Simulation summary

* reaction (CH3)2NNH2* → CH3N(CH2)NH2* + H* on Ru(0001) precovered with 1.3 DMBD per nm², 1.59 nm² cell, dmbd: 2,3-dimethylbutadiene: r²SCAN+rVV10//rev-vdW-DF2 (remark: the same calculation in rev-vdW-DF2 missed its lab check on clean surfaces' barriers; the clean surface's cell may differ in width) energy of the transition state less that on the clean surface, both relative to the gas 0.47 eV
* reaction Ru(PF3)2* → Ru(PF3)* + PF3* on Ru/Si-terminated CsCl-type RuSi(110) precovered with 6.2 P per nm², 0.97 nm² surface supercell: optB88-vdW//rev-vdW-DF2 (remark: the same calculation in rev-vdW-DF2 missed its lab check on clean surfaces' barriers; the surface itself rearranges; the layer rearranges into a higher form than its reference, and a lower one may exist; the clean surface was searched harder than the layer; the clean surface's value is doubtful) energy of the transition state less that on the clean surface, both relative to the gas -0.28 eV
* CH3OH* decomposition to CH2OH* and H* on the (111) face of rhodium carrying 1.9 acetylacetonate groups per square nanometer, 1.57 nm² cell, acac: acetylacetonate: optB88-vdW//rev-vdW-DF2 (remark: the same calculation in rev-vdW-DF2 missed its lab check on clean surfaces' barriers; the barrier may be too high, as the path starts above the reactants' lowest state; the clean surface's cell may differ in width) energy of the transition state less that on the clean surface, both relative to the gas -0.26 eV
* the reaction Al(CH3)2Cl* → Al(CH3)2* + Cl* on Al-terminated θ-CuAl2(001) precovered with 2.2 Me-amd per nm², 1.83 nm² cell, Me-amd: N,N'-dimethylacetamidinate: rev-vdW-DF2 (remark: this method missed its lab check on clean surfaces' barriers; the layer has a lower arrangement that the search missed; counts from the reactant's rearranged layer; the top may be too high, as its layer is in a higher form than the reactant's; the clean surface's cell may differ in width) energy of the transition state less that on the clean surface, both relative to the gas -0.17 eV
* reaction Ir(EtCp)(chd)* → Ir(EtCp)* + chd* on Ir(111) precovered with 7.4 O per nm², 1.61 nm² cell, chd: 1,3-cyclohexadiene: RPBE//rev-vdW-DF2 (remark: the clean surface's value is doubtful; DFT didn't follow the whole path; it binds differently on the clean surface) energy of the transition state less that on the clean surface, both relative to the gas 0.72 eV
* SiHCl3* dissociation to SiHCl2* + Cl* on the (111) face of Si-terminated NiSi2 carrying 1.7 PF3 per nm², 1.15 nm² surface supercell: rev-vdW-DF2 (remark: this method missed its lab check on clean surfaces' barriers; DFT didn't follow the whole path; it binds differently on the clean surface) energy of the transition state less that on the clean surface, both relative to the gas -0.08 eV
* reaction AlH3(N(CH3)3)* → AlH3* + N(CH3)3* on Mo(110) precovered with 2.3 (Cp) per nm², 1.75 nm² surface supercell: r²SCAN+rVV10//rev-vdW-DF2 (remark: the same calculation in rev-vdW-DF2 missed its lab check on clean surfaces' barriers; the clean surface was searched harder than the layer; the clean surface's cell may differ in width) energy of the transition state less that on the clean surface, both relative to the gas -0.08 eV
* the reaction Ta(CH3)3Cl2* → Ta(CH3)3Cl* + Cl* on Si-terminated TaSi2(10-12) precovered with 6.5 I per nm², 1.53 nm² cell: optB88-vdW//rev-vdW-DF2 (remark: the same calculation in rev-vdW-DF2 missed its lab check on clean surfaces' barriers; the saddle has no imaginary mode on a rigid slab; the surface itself rearranges; the layer rearranges into a higher form than its reference, and a lower one may exist; the search may have missed a lower arrangement of the layer; the saddle is mainly another motion than the bond's breaking; it binds differently on the clean surface) energy of the transition state less that on the clean surface, both relative to the gas 2.05 eV
* reaction Ti(CH3CH(CH3)O)4* → Ti(CH3CH(CH3)O)3(CH3C(CH3)O)* + H* on Si-terminated C54-TiSi2(111) precovered with 3.3 N(CH3)2 per nm², 1.82 nm² surface supercell: r²SCAN+rVV10//rev-vdW-DF2 (remark: the same calculation in rev-vdW-DF2 missed its lab check on clean surfaces' barriers; it binds differently on the clean surface) energy of the transition state less that on the clean surface, both relative to the gas 1.78 eV
* the reaction SiHCl3* → SiCl3* + H* on Ni/Si-terminated NiSi(111) precovered with 1.9 Me-amd per nm², 1.54 nm² cell, Me-amd: N,N'-dimethylacetamidinate: optB88-vdW//rev-vdW-DF2 (remark: the same calculation in rev-vdW-DF2 missed its lab check on clean surfaces' barriers; the layer rearranges into a higher form than its reference, and a lower one may exist; the search may have missed a lower arrangement of the layer; the clean surface's cell may differ in width) energy of the transition state less that on the clean surface, both relative to the gas -0.05 eV
* reaction Sc(Me-amd)3* → Sc(Me-amd)2* + Me-amd* on Al/Sc-terminated Al3Sc(111) precovered with 2.0 Me-amd per nm², 2.03 nm² cell, Me-amd: N,N'-dimethylacetamidinate: r²SCAN+rVV10//rev-vdW-DF2 (remark: the same calculation in rev-vdW-DF2 missed its lab check on clean surfaces' barriers; the layer rearranges into a higher form than its reference, and a lower one may exist; it binds differently on the clean surface) energy of the transition state less that on the clean surface, both relative to the gas 2.83 eV
* the reaction HI* → H* + I* on Si-terminated tetragonal WSi2(112) precovered with 14.5 O per nm², 1.24 nm² cell: rev-vdW-DF2 (remark: this method missed its lab check on clean surfaces' barriers; the layer has a lower arrangement that the search missed; the barrier may be too high, as the path starts above the reactants' lowest state; the surface itself rearranges; the layer rearranges into a higher form than its reference, and a lower one may exist; may include a further rebuilding of the surface; the clean surface's value is doubtful) energy of the transition state less that on the clean surface, both relative to the gas 1.92 eV
* SiH3Cl* → SiH3* + Cl* on Si-terminated NbSi2(10-12) with 13.7 Si/nm² preadsorbed, 1.53 nm² surface supercell: RPBE//rev-vdW-DF2 (remark: the layer has a lower arrangement that the search missed; it binds differently on the clean surface) energy of the transition state less that on the clean surface, both relative to the gas 0.83 eV
* AlH(CH3)2* → Al(CH3)2* + H* on NiAl(110) (Al/Ni-terminated) with 2.4 nm⁻² of preadsorbed acetylacetonate, 1.64 nm² cell, acac: acetylacetonate: rev-vdW-DF2 (remark: this method missed its lab check on clean surfaces' barriers; the clean surface's cell may differ in width) energy of the transition state less that on the clean surface, both relative to the gas 0.14 eV
* Si3H8* + Cl* → SiH3SiH2SiH2* + HCl* reaction on Co/Si-terminated CoSi(100) predosed to 8.5 Cl per nm², 1.17 nm² surface supercell: rev-vdW-DF2 (remark: this method missed its lab check on clean surfaces' barriers; the barrier may be too high, as the path starts above the reactants' lowest state; the surface itself rearranges; the layer rearranges into a higher form than its reference, and a lower one may exist; it binds differently on the clean surface) energy of the transition state less that on the clean surface, both relative to the gas 5.28 eV
* dissociation of adsorbed Ni(CH2CHCH2)2 into adsorbed Ni(CH2CHCH2)(CH2CCH2) and adsorbed H on Ni-terminated δ-Ni2Si(100), axes ordered b < a < c, at a CH3 precoverage of 6.7 nm⁻², 1.05 nm² surface supercell: optB88-vdW//rev-vdW-DF2 (remark: the same calculation in rev-vdW-DF2 missed its lab check on clean surfaces' barriers; the layer rearranges into a higher form than its reference, and a lower one may exist; it binds differently on the clean surface) energy of the transition state less that on the clean surface, both relative to the gas 2.39 eV
* reaction TiCpCl3* → TiCl3* + (Cp)* on Al-terminated Al3Ti(110) precovered with 7.1 CH3 per nm², 1.4 nm² surface supercell: RPBE//rev-vdW-DF2 (remark: the layer has a lower arrangement that the search missed; the program warned about an electronic state; the layer rearranges into a lower form than its reference; the search may have missed a lower arrangement of the layer; the layer is metastable; only an estimate, as no saddle converged; it binds differently on the clean surface; the clean surface's value is doubtful) energy of the transition state less that on the clean surface, both relative to the gas 4.25 eV
* the reaction Al(CH3)3* → Al(CH3)2* + CH3* on Al/Co-terminated CoAl(110) precovered with 6.6 CH3 per nm², 0.91 nm² cell: rev-vdW-DF2 (remark: this method missed its lab check on clean surfaces' barriers; the layer rearranges into a higher form than its reference, and a lower one may exist; only an estimate, as no saddle converged; it binds differently on the clean surface; DFT didn't follow the whole path; the clean surface's value is doubtful) energy of the transition state less that on the clean surface, both relative to the gas 2.43 eV
* SiH3–Cl bond-breaking step SiH3Cl* → SiH3* + Cl* on Si-terminated CoSi2(111) with 1.3 iPr-amd nm⁻² preadsorbed, 1.49 nm² cell, iPr-amd: N,N'-diisopropylacetamidinate: rev-vdW-DF2 (remark: this method missed its lab check on clean surfaces' barriers; the clean surface's cell may differ in width; it binds differently on the clean surface) energy of the transition state less that on the clean surface, both relative to the gas 0.00 eV
* dissociation of adsorbed TaBr into adsorbed Ta and Br on the Al-terminated Al3Ta(110) surface precovered with 9.3 C per nm², 1.4 nm² surface supercell: r²SCAN+rVV10//rev-vdW-DF2 (remark: the same calculation in rev-vdW-DF2 missed its lab check on clean surfaces' barriers; the layer has a lower arrangement that the search missed; the surface itself rearranges; the search may have missed a lower arrangement of the layer; may include a further rebuilding of the surface) energy of the transition state less that on the clean surface, both relative to the gas -2.35 eV